First-principles data

Q: What does RPBE give for K segregated at the Σ7 (321)[$\bar{1}$11] symmetric tilt grain boundary in fcc Au (area per solute atom of 0.95 nm²) (remark: only its sign in r2SCAN was checked against measurements)?
A: The change in ideal work of separation per segregant atom, Rice-Wang thermodynamic model, segregant at its most favourable site on either fracture surface (negative if embrittling) is -1.58 eV.

Task: estimate the RPBE result for fcc Rh Σ9 (114)[1$\bar{1}$0] symmetrical tilt grain boundary with Al impurity (area per solute atom of 1.23 nm²) (remark: only its sign in r2SCAN was checked against measurements; the fracture surfaces are metastable).
Answer: change in ideal work of separation per segregant atom, Rice-Wang thermodynamic model, segregant at its most favourable site on either fracture surface (negative if embrittling) -0.25 eV

Q: What does r²SCAN give for TiSi$_{2}$ (Strukturbericht C54), (101) twin boundary, Sb on Si site (A = 0.80 nm² per solute, unit cell set with c > b > a) (remark: not checked against measurements; the host has moments that may be an artifact)?
A: The change in ideal work of separation per segregant atom, Rice-Wang thermodynamic model, segregant at its most favourable site on either fracture surface (negative if embrittling) is -2.08 eV, the W$_{sep}$(segregated) − W$_{sep}$(clean), solute at the lowest-energy site on either fracture surface is -0.41 J/m^2 and the E(solute at its most stable site on either fracture surface) − E(solute substituted in bulk TiSi$_{2}$) is -1.78 eV.

Q: What does RPBE give for interstitial C at the coincidence interface of C54 TiSi2(001) with Ti-terminated TiN(111) (one solute atom per 1.38 nm², matched at 7:19 surface cells, rotated by 4.2°, TiN strained by -3.1% and -3.6%, with a the shortest axis and c the longest) (remark: the same calculation in r2SCAN missed its lab check; an idealized interface, with no sites tried inside the TiN; the host has moments that may be an artifact; the interface was relaxed in a higher electronic state; the conductor would break within itself first)?
A: The effect of solute on work of separation, per solute atom, Rice-Wang (positive = cohesion-enhancing, negative = embrittling), TiSi$_{2}$-side fracture surface carrying the solute is -0.02 eV.

Task: estimate the r²SCAN result for Cl substituting for Cu at the coincidence interface of Al-terminated θ-CuAl2(001) with Ti(0001) (areal solute density 1/1.08 nm⁻², commensurate 3:15 surface cells, θ = 15°, ε(Ti) = 0.1%, -3.6%) (remark: this method missed its lab check; an idealized interface, with no sites tried inside the Ti; the partner has distorted; the host has moments that may be an artifact; the interface was relaxed in a higher electronic state; the conductor would break within itself first).
Answer: Rice-Wang change in work of separation per solute atom, solute on the Ti fracture surface (negative if embrittling) -2.60 eV and segregation-induced change in ideal work of fracture per unit area, solute ending up on the Ti fracture surface -0.39 J/m^2

Q: What does GGA-PBEsol give for C at the coincidence interface of Ru(0001) with Ta-terminated WC-type TaN(0001) (one solute atom per 1.01 nm², matched at 16:13 surface cells, rotated by 13.9°, TaN strained by 2.2% and 2.2%) (remark: the same calculation in r2SCAN missed its lab check; an idealized interface, with no sites tried inside the TaN; the conductor would break within itself first)?
A: The Rice-Wang change in work of separation per solute atom, solute on the Ru fracture surface (negative if embrittling) is 0.66 eV.

Q: What does RPBE give for Ta solute atom at the Σ9 (221) symmetric tilt grain boundary about the [1$\bar{1}$0] axis in body-centred cubic Mo (area per solute atom of 0.89 nm²) (remark: only its sign in r2SCAN was checked against measurements)?
A: The change in ideal work of separation per segregant atom, Rice-Wang thermodynamic model, segregant at its most favourable site on either fracture surface (negative if embrittling) is 0.29 eV.

Q: What does RPBE give for Cu substituting for Al at the Σ5 (210)[001] symmetric tilt grain boundary in L1_2-Al$_{3}$Sc (area per solute atom of 1.12 nm²) (remark: not checked against measurements)?
A: The change in ideal work of separation per segregant atom, Rice-Wang thermodynamic model, segregant at its most favourable site on either fracture surface (negative if embrittling) is 0.54 eV.

Task: estimate the r²SCAN result for Mn-for-Al substitution at the Σ5 (310)[001] symmetric tilt grain boundary in RuAl of CsCl type (area per solute atom of 0.84 nm²) (remark: not checked against measurements; the host has moments that may be an artifact).
Answer: ΔW$_{sep}$ per solute atom (Rice-Wang), as-cleaved solute site, negative for embrittlement 0.24 eV, change in the Griffith work of interfacial separation due to the solute (solute left at the site where cleavage finds it) 0.05 J/m^2 and surface segregation energy from a substitutional site in bulk RuAl, solute left at its as-cleaved site (negative if bound) 0.07 eV

Q: What does RPBE give for C at the hcp Ru Σ7 (21$\bar{3}$0)[0001] symmetric tilt GB (area per solute atom of 0.61 nm²) (remark: only its sign in r2SCAN was checked against measurements; the host has moments that may be an artifact)?
A: The ΔW$_{sep}$ per solute atom (Rice-Wang), as-cleaved solute site, negative for embrittlement is -0.04 eV.

Task: estimate the r²SCAN result for S substituting for Si at the coincidence interface of tetragonal MoSi2(110) with Si-terminated 3C-SiC(111) (A = 0.71 nm² per solute, coincidence lattice of 4:9 surface meshes, azimuthal rotation 0.1°, SiC strained by -2% and -2.3%) (remark: this method missed its lab check; an idealized interface, with no sites tried inside the SiC; includes a transfer of charge that parted faces wouldn't have).
Answer: effect of solute on work of separation, per solute atom, Rice-Wang (positive = cohesion-enhancing, negative = embrittling), SiC-side fracture surface carrying the solute -1.17 eV and change in interfacial work of separation ΔW$_{sep}$ per area, solute on the SiC side after fracture -0.26 J/m^2

Task: estimate the RPBE result for B at the Ir(111)/TiN(111) coincidence interface with N-terminated TiN (A = 1.02 nm² per solute, coincidence lattice of 16:13 surface meshes, azimuthal rotation 13.9°, TiN strained by 0.8% and 0.8%) (remark: the same calculation in r2SCAN missed its lab check; an idealized interface, with no sites tried inside the TiN).
Answer: Rice-Wang change in work of separation per solute atom, solute on the Ir fracture surface (negative if embrittling) -0.25 eV

Q: What does RPBE give for F at the Σ3 (111)[1-10] symmetric tilt grain boundary in fcc Ir (one solute atom per 0.77 nm²) (remark: only its sign in r2SCAN was checked against measurements)?
A: The ΔW$_{sep}$ per solute atom (Rice-Wang), as-cleaved solute site, negative for embrittlement is -2.72 eV.

Task: estimate the r²SCAN result for Ta solute at the coincidence interface between Ru(0001) and Ti(0001) (areal solute density 1/1.01 nm⁻², commensurate 16:13 surface cells, θ = 13.9°, ε(Ti) = 2.2%, 2.2%) (remark: this method missed its lab check; an idealized interface, with no sites tried inside the Ti; the conductor would break within itself first).
Answer: Rice-Wang change in work of separation per solute atom, solute on the Ti fracture surface (negative if embrittling) 3.19 eV and segregation-induced change in ideal work of fracture per unit area, solute ending up on the Ti fracture surface 0.50 J/m^2

Q: What does GGA-PBEsol give for RuAl(110) / TiN(111) (Ti-terminated) coincidence interface containing interstitial N (A = 1.64 nm² per solute, coincidence lattice of 13:21 surface meshes, azimuthal rotation 11.3°, TiN strained by 1.7% and -1.2%) (remark: the same calculation in r2SCAN missed its lab check; an idealized interface, with no sites tried inside the TiN; the conductor would break within itself first)?
A: The effect of solute on work of separation, per solute atom, Rice-Wang (positive = cohesion-enhancing, negative = embrittling), RuAl-side fracture surface carrying the solute is 0.85 eV.

Q: What does r²SCAN give for magnesium at the commensurate interface between Cu(111) and the Ta-terminated (0001) surface of trigonal Ta$_{2}$N (A = 0.72 nm² per solute, coincidence lattice of 13:9 surface meshes, azimuthal rotation 13.9°, Ta$_{2}$N strained by -1.2% and -1.2%) (remark: this method missed its lab check; an idealized interface, with no sites tried inside the Ta2N; the conductor would break within itself first)?
A: The effect of solute on work of separation, per solute atom, Rice-Wang (positive = cohesion-enhancing, negative = embrittling), Ta$_{2}$N-side fracture surface carrying the solute is -0.33 eV and the change in interfacial work of separation ΔW$_{sep}$ per area, solute on the Ta$_{2}$N side after fracture is -0.07 J/m^2.

Q: What does GGA-PBEsol give for O at the Cu/α-Al$_{2}$O$_{3}$ coincidence phase boundary, (111) plane of Cu against the Al-terminated (0001) plane of α-Al$_{2}$O$_{3}$ (A = 0.72 nm² per solute, coincidence lattice of 13:4 surface meshes, azimuthal rotation 13.9°, Al$_{2}$O$_{3}$ strained by -4.2% and -4.2%) (remark: the same calculation in r2SCAN missed its lab check; an idealized interface, with no sites tried inside the Al2O3; the cell's two interfaces act on each other across the thin layer; the fracture surfaces are metastable)?
A: The effect of solute on work of separation, per solute atom, Rice-Wang (positive = cohesion-enhancing, negative = embrittling), Al$_{2}$O$_{3}$-side fracture surface carrying the solute is 2.95 eV.

Task: estimate the RPBE result for Mn substituting for Al at the metastable form of the Σ5 (310)[001] symmetric tilt grain boundary in θ-CuAl2 (one solute atom per 0.91 nm²) (remark: not checked against measurements).
Answer: ΔW$_{sep}$ per solute atom (Rice-Wang), as-cleaved solute site, negative for embrittlement 0.40 eV

Q: What does r²SCAN give for Co segregated to the coincidence interface between Cu(111) and Ti(0001) (areal solute density 1/0.66 nm⁻², commensurate 4:3 surface cells, θ = 30°, ε(Ti) = -0.6%, -0.6%) (remark: this method missed its lab check; an idealized interface, with no sites tried inside the Ti; the conductor would break within itself first)?
A: The Rice-Wang change in work of separation per solute atom, solute on the Ti fracture surface (negative if embrittling) is 0.38 eV and the segregation-induced change in ideal work of fracture per unit area, solute ending up on the Ti fracture surface is 0.09 J/m^2.

Q: What does GGA-PBEsol give for C substitution for Si at the (114)[1$\bar{1}$0] symmetric tilt GB in C11b-type WSi$_{2}$ (area per solute atom of 0.82 nm²) (remark: not checked against measurements)?
A: The ΔW$_{sep}$ per solute atom (Rice-Wang), as-cleaved solute site, negative for embrittlement is 0.90 eV.

Task: estimate the r²SCAN result for Cl segregated to the coincidence interface between Mo(110) and Ti(0001) (areal solute density 1/1.05 nm⁻², commensurate 15:14 surface cells, θ = 0.4°, ε(Ti) = 1.4%, -0.6%) (remark: this method missed its lab check; an idealized interface, with no sites tried inside the Ti; the partner has distorted; a lower, rearranged form isn't counted; the host has moments that may be an artifact).
Answer: Rice-Wang change in work of separation per solute atom, solute on the Mo fracture surface (negative if embrittling) -4.33 eV and segregation-induced change in ideal work of fracture per unit area, solute ending up on the Mo fracture surface -0.66 J/m^2

Q: What does RPBE give for interstitial O at the Σ5 (310)[001] symmetric tilt grain boundary in CsCl-type RhAl (one solute atom per 0.84 nm²) (remark: not checked against measurements)?
A: The ΔW$_{sep}$ per solute atom (Rice-Wang), as-cleaved solute site, negative for embrittlement is -0.64 eV.

Task: estimate the r²SCAN result for W_Ir at the Σ3 (112)[1$\bar{1}$0] STGB in CsCl-type IrAl (area per solute atom of 0.88 nm²) (remark: not checked against measurements).
Answer: change in ideal work of separation per segregant atom, Rice-Wang thermodynamic model, segregant at its most favourable site on either fracture surface (negative if embrittling) 0.44 eV, W$_{sep}$(segregated) − W$_{sep}$(clean), solute at the lowest-energy site on either fracture surface 0.08 J/m^2 and E(solute at its most stable site on either fracture surface) − E(solute substituted in bulk IrAl) 0.18 eV

Q: What does GGA-PBEsol give for C substituting for Si at the coincidence interface of B20 CoSi(001) with Ti-terminated TiN(111) (A = 1.15 nm² per solute, coincidence lattice of 6:15 surface meshes, azimuthal rotation 0°, TiN strained by 1.5% and -2.4%) (remark: the same calculation in r2SCAN missed its lab check; an idealized interface, with no sites tried inside the TiN; the interface was relaxed in a higher electronic state; the conductor would break within itself first)?
A: The effect of solute on work of separation, per solute atom, Rice-Wang (positive = cohesion-enhancing, negative = embrittling), TiN-side fracture surface carrying the solute is 1.15 eV.